Relaxed structures from a DFT study of In on Si's site at the Si core of the 90° Shockley partial in SiC (F-43m)

They can include metastable forms and reference structures, such as a clean host or a free molecule. Learned potentials proposed many of the starting structures, and made any amorphous part.

The defect in the dipole's cell (C288InSi287, charge -1), relaxed in r2SCAN:
576
Lattice="15.0888 -15.1411 0.0158 16.9147 15.1411 -0.0209 0 0 12.3218" pbc="T T T"
Si 17.459 -12.287 0.014
C 12.054 -10.415 0.01
C 17.395 -10.398 0.01
Si 13.837 -9.778 0.009
C 8.442 -7.882 0.015
C 19.137 -7.869 0.005
Si 15.608 -7.254 0.006
Si 20.906 -7.253 0.004
C 15.644 -5.363 0.003
C 20.926 -5.379 0.007
Si 22.698 -4.785 0.023
Si 6.591 -4.705 0.005
Si 17.432 -4.734 0.003
C 22.752 -2.899 0.024
C 27.843 -2.914 0.008
Si 2.871 -2.194 0.011
C 2.601 -0.309 0.034
C 14.296 -0.312 -0.002
Si 0.805 0.321 0.004
C 16.281 2.212 -0.003
C 27.267 2.158 0.005
C 5.882 2.253 0
C 11.074 2.357 -0.003
Si 18.08 2.843 -0.006
Si 29.044 2.83 -0.006
Si 12.824 2.901 0.001
C 18.154 4.733 0.001
C 23.549 4.682 0.028
C 7.572 4.82 -0.007
C 12.872 4.77 0.007
Si 25.352 5.333 0.004
Si 14.631 5.379 0.004
Si 19.949 5.354 0.004
C 19.963 7.25 0.002
C 9.34 7.252 0.001
C 14.637 7.258 0.007
Si 11.104 7.856 0.021
Si 16.4 7.889 0
Si 21.752 7.885 0.006
C 11.081 9.72 0.049
C 16.361 9.775 -0.004
C 21.722 9.779 -0.004
Si 12.826 10.357 0.006
Si 18.125 10.41 -0.008
C 18.025 12.298 -0.015
Si 14.468 12.909 -0.018
C 7.74 -0.384 0.115
Si 6.035 0.347 0.073
Si 10.893 0.511 0.137
Si 23.544 2.757 0.065
Si 24.521 -2.323 0.17
C 25.055 -0.499 0.606
C 26.588 -0.492 1.316
Si 8.812 0.509 1.254
C 13.05 -12.936 1.547
C 14.738 -10.406 1.549
C 20.028 -10.364 1.539
Si 16.507 -9.772 1.549
C 11.131 -7.889 1.545
C 16.491 -7.884 1.546
C 21.771 -7.87 1.548
Si 12.93 -7.253 1.546
Si 18.262 -7.252 1.546
C 12.967 -5.353 1.544
C 18.292 -5.369 1.544
C 7.549 -5.301 1.545
Si 20.066 -4.753 1.547
Si 9.371 -4.668 1.514
Si 14.772 -4.729 1.544
C 20.149 -2.868 1.539
C 9.42 -2.754 1.467
C 14.881 -2.836 1.543
Si 11.339 -2.153 1.525
Si 16.697 -2.203 1.537
C 22.173 -0.381 1.489
C 16.942 -0.317 1.522
Si 18.764 0.312 1.496
Si 30.169 0.311 1.511
C 3.254 2.231 1.539
C 13.652 2.222 1.541
C 18.963 2.2 1.527
C 8.453 2.333 1.493
Si 20.796 2.805 1.533
Si 4.984 2.902 1.522
Si 15.427 2.85 1.54
Si 10.202 2.95 1.531
C 15.498 4.738 1.543
C 20.847 4.71 1.542
C 26.244 4.666 1.538
C 10.222 4.802 1.543
Si 6.693 5.415 1.521
Si 11.99 5.383 1.546
Si 17.275 5.368 1.541
C 17.289 7.259 1.541
C 22.667 7.251 1.549
Si 13.747 7.874 1.548
Si 19.069 7.891 1.54
C 13.712 9.751 1.549
C 19.036 9.785 1.536
Si 15.46 10.396 1.536
Si 20.816 10.43 1.534
C 15.366 12.281 1.524
Si 17.105 12.931 1.523
C 16.879 14.822 1.519
Si 14.813 -12.296 1.551
Si 11.132 -9.804 1.551
Si 23.544 -7.29 1.553
Si 7.545 -7.23 1.558
C 23.54 -5.441 1.561
Si 25.29 -4.836 1.626
C 3.813 -2.818 1.556
Si 21.923 -2.271 1.554
Si 26.963 -2.328 1.555
Si 5.598 -2.139 1.564
C 5.263 -0.258 1.639
C 11.758 -0.299 1.583
Si 3.451 0.342 1.576
Si 13.501 0.328 1.553
Si 26.269 2.728 1.552
Si 22.654 5.33 1.567
C 11.989 7.247 1.558
C 25.261 -2.993 1.716
C 24.384 2.108 1.656
Si 23.92 0.233 1.869
Si 8.614 -2.1 3.029
C 9.133 -0.275 2.952
C 29.271 -0.336 3.01
Si 21.342 0.27 3.018
Si 27.399 0.264 2.963
Si 7.578 2.952 3.03
C 15.71 -12.926 3.092
Si 17.462 -12.286 3.096
C 12.051 -10.425 3.087
C 17.392 -10.401 3.091
Si 13.835 -9.783 3.087
Si 19.149 -9.761 3.086
C 8.443 -7.887 3.095
C 13.824 -7.888 3.085
C 19.129 -7.886 3.087
Si 15.608 -7.256 3.085
Si 20.892 -7.27 3.087
Si 10.239 -7.235 3.084
C 15.646 -5.366 3.083
C 20.901 -5.412 3.089
C 10.261 -5.314 3.072
Si 22.667 -4.844 3.094
Si 12.083 -4.705 3.085
Si 17.431 -4.734 3.083
Si 6.653 -4.632 3.089
C 22.675 -3.017 3.09
C 27.844 -2.903 3.102
C 12.171 -2.808 3.093
C 17.537 -2.847 3.078
C 6.645 -2.664 3.087
Si 2.858 -2.197 3.088
Si 14.027 -2.19 3.087
Si 19.326 -2.222 3.076
C 2.597 -0.308 3.097
C 14.309 -0.307 3.103
C 19.551 -0.334 3.054
Si 0.809 0.322 3.076
Si 10.89 0.348 3.102
Si 16.111 0.324 3.081
C 11.024 2.24 3.066
C 16.291 2.213 3.076
C 21.66 2.158 3.096
C 27.242 2.163 3.064
C 5.82 2.353 3.077
Si 18.089 2.842 3.072
Si 29.032 2.818 3.06
Si 12.794 2.856 3.078
C 12.849 4.738 3.085
C 18.161 4.736 3.078
C 23.547 4.681 3.128
C 7.577 4.809 3.054
Si 25.353 5.328 3.086
Si 9.341 5.401 3.077
Si 14.619 5.363 3.083
Si 19.957 5.359 3.082
C 14.628 7.246 3.086
C 9.336 7.256 3.085
C 19.977 7.265 3.08
Si 11.105 7.848 3.103
Si 16.394 7.882 3.081
Si 21.772 7.907 3.084
C 11.088 9.701 3.13
C 16.356 9.77 3.077
C 21.761 9.83 3.074
Si 12.824 10.358 3.095
Si 18.12 10.406 3.073
C 18.017 12.294 3.065
Si 14.461 12.917 3.056
Si 6.003 0.498 3.212
Si 23.533 2.758 3.185
Si 24.355 -2.347 3.268
C 23.844 -0.513 3.732
Si 8.105 0.505 4.26
C 22.305 -0.5 4.405
C 26.731 -0.38 4.549
C 13.034 -12.939 4.623
Si 14.806 -12.301 4.629
C 14.732 -10.409 4.63
C 20.027 -10.363 4.636
Si 11.152 -9.785 4.628
Si 16.503 -9.774 4.63
C 11.144 -7.883 4.62
C 16.486 -7.886 4.627
C 21.775 -7.878 4.627
Si 12.937 -7.25 4.624
Si 18.257 -7.254 4.625
Si 23.544 -7.284 4.641
Si 7.545 -7.232 4.635
C 12.975 -5.355 4.62
C 18.285 -5.374 4.625
C 23.542 -5.427 4.647
C 7.55 -5.303 4.629
Si 20.058 -4.764 4.625
Si 9.37 -4.669 4.622
Si 14.776 -4.729 4.622
C 20.134 -2.889 4.621
C 3.8 -2.831 4.621
C 14.89 -2.841 4.621
C 9.41 -2.743 4.619
Si 21.905 -2.327 4.612
Si 26.957 -2.272 4.632
Si 11.307 -2.153 4.649
Si 16.7 -2.203 4.619
Si 5.571 -2.143 4.624
C 16.951 -0.318 4.616
Si 3.409 0.333 4.648
Si 13.459 0.338 4.644
Si 18.748 0.316 4.6
Si 30.145 0.308 4.571
C 3.25 2.229 4.626
C 13.647 2.223 4.62
C 18.953 2.206 4.616
C 8.437 2.318 4.563
Si 15.428 2.848 4.617
Si 20.777 2.821 4.62
Si 26.339 2.806 4.637
Si 4.979 2.907 4.628
Si 10.195 2.901 4.602
C 15.496 4.737 4.622
C 20.841 4.721 4.627
C 26.28 4.709 4.621
C 10.214 4.769 4.612
Si 22.648 5.342 4.648
Si 6.698 5.399 4.604
Si 11.982 5.37 4.628
Si 17.276 5.366 4.619
C 11.985 7.237 4.639
C 17.289 7.256 4.62
C 22.664 7.258 4.629
Si 13.745 7.867 4.628
Si 19.069 7.887 4.619
C 13.713 9.742 4.628
C 19.033 9.78 4.613
Si 15.458 10.396 4.616
Si 20.812 10.423 4.612
C 15.363 12.285 4.602
Si 17.103 12.931 4.602
C 16.871 14.823 4.585
Si 25.298 -4.827 4.685
C 25.275 -2.974 4.74
C 5.154 -0.282 4.681
C 11.622 -0.271 4.686
C 24.557 2.141 4.741
Si 24.987 0.259 4.954
C 7.81 -0.3 5.953
Si 21.514 0.26 6.049
C 10.279 -5.35 6.141
Si 8.316 -2.157 6.088
C 19.637 -0.336 6.102
C 29.355 -0.34 6.128
Si 16.108 0.323 6.148
Si 27.564 0.263 6.083
C 21.691 2.159 6.138
Si 7.591 2.925 6.12
C 7.578 4.787 6.136
C 18.022 12.296 6.145
Si 14.467 12.907 6.144
C 15.704 -12.927 6.171
Si 17.457 -12.286 6.176
C 12.054 -10.417 6.172
C 17.392 -10.397 6.171
Si 13.837 -9.779 6.172
Si 19.147 -9.743 6.167
C 8.443 -7.886 6.175
C 13.823 -7.884 6.168
C 19.134 -7.867 6.166
Si 10.245 -7.25 6.159
Si 15.608 -7.254 6.168
Si 20.904 -7.252 6.165
C 15.645 -5.363 6.167
C 20.925 -5.377 6.168
Si 22.697 -4.785 6.184
Si 6.598 -4.699 6.168
Si 12.091 -4.716 6.16
Si 17.431 -4.733 6.165
C 22.751 -2.899 6.185
C 27.841 -2.917 6.169
C 6.515 -2.813 6.159
C 12.201 -2.825 6.16
C 17.539 -2.843 6.162
Si 2.867 -2.196 6.17
Si 14.038 -2.195 6.161
Si 19.336 -2.219 6.153
C 2.592 -0.311 6.187
C 14.325 -0.314 6.155
Si 0.799 0.32 6.162
Si 6.039 0.353 6.179
C 16.287 2.213 6.158
C 27.266 2.157 6.167
C 5.873 2.253 6.153
C 11.084 2.356 6.151
Si 18.084 2.844 6.155
Si 23.544 2.757 6.226
Si 29.043 2.829 6.156
Si 12.832 2.903 6.159
C 18.156 4.735 6.161
C 23.549 4.681 6.189
C 12.871 4.77 6.167
Si 25.352 5.33 6.164
Si 9.342 5.384 6.153
Si 14.631 5.38 6.164
Si 19.951 5.355 6.165
C 9.338 7.242 6.161
C 14.636 7.257 6.167
C 19.965 7.252 6.162
Si 11.101 7.851 6.182
Si 16.399 7.889 6.161
Si 21.754 7.887 6.166
C 11.079 9.715 6.209
C 16.36 9.775 6.156
C 21.726 9.786 6.155
Si 12.824 10.355 6.167
Si 18.124 10.409 6.153
Si 24.521 -2.323 6.332
Si 10.942 0.506 6.271
C 25.054 -0.499 6.767
Si 8.843 0.479 7.279
C 26.587 -0.493 7.478
C 9.41 -2.798 7.574
C 8.46 2.296 7.637
C 13.051 -12.936 7.709
Si 14.815 -12.297 7.713
C 14.738 -10.407 7.711
C 20.028 -10.365 7.693
Si 11.132 -9.805 7.713
Si 16.508 -9.773 7.712
C 11.131 -7.89 7.708
C 16.491 -7.885 7.708
C 21.772 -7.876 7.699
Si 12.929 -7.253 7.709
Si 18.262 -7.252 7.708
Si 23.544 -7.292 7.713
Si 7.542 -7.236 7.717
C 12.966 -5.352 7.708
C 18.291 -5.368 7.706
C 23.54 -5.443 7.72
C 7.545 -5.313 7.702
Si 20.065 -4.752 7.708
Si 9.367 -4.69 7.653
Si 14.771 -4.727 7.707
C 20.149 -2.867 7.701
C 3.813 -2.821 7.713
C 14.88 -2.835 7.708
Si 21.923 -2.271 7.715
Si 26.963 -2.329 7.716
Si 5.599 -2.15 7.721
Si 16.696 -2.202 7.7
Si 11.326 -2.142 7.68
C 22.172 -0.38 7.651
C 5.277 -0.273 7.742
C 11.801 -0.288 7.716
C 16.945 -0.316 7.687
Si 3.462 0.336 7.716
Si 13.527 0.335 7.704
Si 18.765 0.312 7.66
Si 30.171 0.311 7.674
C 3.256 2.226 7.695
C 13.659 2.227 7.7
C 18.964 2.2 7.689
Si 26.269 2.728 7.713
Si 20.796 2.805 7.694
Si 4.982 2.903 7.687
Si 10.204 2.941 7.69
Si 15.431 2.853 7.7
C 15.5 4.74 7.703
C 20.847 4.709 7.703
C 26.244 4.665 7.699
C 10.22 4.795 7.702
Si 22.653 5.328 7.728
Si 6.695 5.406 7.673
Si 11.988 5.38 7.708
Si 17.276 5.37 7.701
C 11.988 7.245 7.719
C 22.665 7.248 7.709
C 17.29 7.26 7.701
Si 13.746 7.873 7.709
Si 19.069 7.891 7.701
C 13.711 9.751 7.71
C 19.036 9.784 7.696
Si 15.46 10.396 7.697
Si 20.816 10.428 7.695
C 15.366 12.281 7.685
Si 17.106 12.93 7.685
C 16.882 14.821 7.682
Si 25.289 -4.837 7.787
C 24.384 2.108 7.817
C 25.261 -2.994 7.876
Si 23.919 0.233 8.03
C 9.247 -0.415 8.856
Si 8.627 -2.134 9.143
Si 27.4 0.265 9.125
Si 13.835 -9.782 9.25
Si 19.154 -9.766 9.248
C 13.823 -7.887 9.247
C 19.132 -7.889 9.247
Si 15.608 -7.256 9.247
Si 20.895 -7.274 9.244
Si 10.236 -7.231 9.245
C 15.645 -5.366 9.245
C 20.902 -5.414 9.247
C 10.254 -5.308 9.23
Si 12.075 -4.699 9.244
Si 17.431 -4.735 9.245
Si 6.649 -4.638 9.247
C 17.536 -2.847 9.241
C 6.643 -2.68 9.237
Si 2.864 -2.199 9.25
Si 14.019 -2.185 9.247
Si 19.325 -2.222 9.239
C 19.55 -0.334 9.218
C 29.274 -0.336 9.172
Si 0.823 0.322 9.235
Si 10.891 0.335 9.217
Si 16.107 0.325 9.246
Si 21.341 0.269 9.18
C 11.022 2.241 9.224
C 16.29 2.214 9.239
C 27.242 2.164 9.226
C 5.818 2.352 9.232
Si 18.088 2.842 9.234
Si 29.033 2.819 9.222
Si 7.584 2.945 9.197
Si 12.791 2.857 9.236
C 12.852 4.741 9.245
C 18.16 4.736 9.239
C 7.576 4.814 9.198
Si 25.352 5.328 9.247
Si 9.342 5.403 9.239
Si 14.62 5.365 9.243
Si 19.956 5.358 9.243
C 14.63 7.247 9.246
C 9.338 7.259 9.244
C 19.975 7.263 9.24
Si 16.395 7.884 9.241
Si 21.77 7.905 9.245
C 16.357 9.771 9.237
C 21.758 9.824 9.234
Si 18.122 10.407 9.234
C 18.021 12.295 9.225
Si 14.463 12.918 9.217
C 15.714 -12.927 9.252
Si 17.469 -12.291 9.258
C 12.051 -10.423 9.25
C 17.396 -10.404 9.251
C 8.442 -7.888 9.255
Si 22.668 -4.845 9.254
C 22.675 -3.018 9.251
C 27.846 -2.901 9.263
C 12.158 -2.799 9.252
C 2.621 -0.309 9.253
C 14.304 -0.303 9.269
Si 5.989 0.481 9.318
C 21.66 2.157 9.257
Si 23.533 2.758 9.346
C 23.546 4.68 9.289
Si 11.107 7.85 9.265
C 11.09 9.703 9.291
Si 12.825 10.36 9.256
Si 24.356 -2.347 9.428
C 23.844 -0.513 9.893
In 8.195 0.406 10.481
C 22.305 -0.501 10.566
C 26.732 -0.379 10.709
Si 30.15 0.309 10.732
C 8.454 2.497 10.748
C 16.882 14.824 10.745
C 13.037 -12.939 10.784
Si 14.809 -12.301 10.79
C 14.734 -10.41 10.79
C 20.033 -10.367 10.798
Si 11.15 -9.781 10.79
Si 16.506 -9.776 10.79
C 11.14 -7.875 10.784
C 16.488 -7.888 10.788
C 21.777 -7.876 10.785
Si 18.26 -7.256 10.786
Si 23.546 -7.282 10.8
Si 7.543 -7.232 10.795
Si 12.935 -7.246 10.785
C 12.97 -5.35 10.78
C 18.287 -5.376 10.785
C 23.543 -5.425 10.807
C 7.546 -5.306 10.789
Si 20.06 -4.766 10.785
Si 25.299 -4.825 10.846
Si 9.359 -4.657 10.784
Si 14.773 -4.727 10.783
C 20.135 -2.892 10.782
C 3.803 -2.833 10.783
C 14.884 -2.839 10.781
C 9.39 -2.727 10.791
Si 21.906 -2.328 10.773
Si 26.958 -2.271 10.793
Si 16.696 -2.203 10.78
Si 5.579 -2.147 10.783
Si 11.285 -2.146 10.808
C 11.576 -0.265 10.849
C 16.943 -0.318 10.781
Si 3.429 0.33 10.814
Si 13.432 0.341 10.804
Si 18.743 0.315 10.763
C 3.255 2.225 10.789
C 13.639 2.224 10.782
C 18.951 2.205 10.778
Si 15.423 2.847 10.778
Si 20.776 2.82 10.782
Si 26.339 2.808 10.798
Si 4.987 2.898 10.787
Si 10.202 2.938 10.764
C 15.495 4.736 10.782
C 20.84 4.72 10.788
C 26.279 4.711 10.782
C 10.238 4.804 10.773
Si 22.647 5.341 10.809
Si 6.703 5.4 10.761
Si 11.993 5.387 10.788
Si 17.274 5.365 10.78
C 11.995 7.251 10.801
C 17.288 7.256 10.781
C 22.663 7.257 10.79
Si 13.75 7.874 10.789
Si 19.068 7.886 10.78
C 13.717 9.747 10.789
C 19.033 9.779 10.774
Si 15.461 10.399 10.777
Si 20.812 10.422 10.773
C 15.366 12.288 10.763
Si 17.107 12.932 10.763
C 25.276 -2.972 10.901
C 5.174 -0.283 10.856
C 24.557 2.142 10.902
Si 24.987 0.26 11.115
Si 21.514 0.26 12.209
Si 27.565 0.264 12.243
C 15.706 -12.927 12.333
Si 19.151 -9.746 12.328
C 13.823 -7.883 12.327
Si 10.241 -7.239 12.324
C 10.271 -5.33 12.311
Si 12.088 -4.712 12.32
C 6.503 -2.831 12.323
C 12.193 -2.822 12.318
C 17.539 -2.845 12.321
Si 8.299 -2.155 12.312
Si 14.03 -2.195 12.321
Si 19.336 -2.22 12.313
C 19.637 -0.337 12.263
C 29.357 -0.339 12.287
Si 16.093 0.324 12.31
C 21.691 2.158 12.298
Si 7.594 2.963 12.286
Si 9.346 5.396 12.312
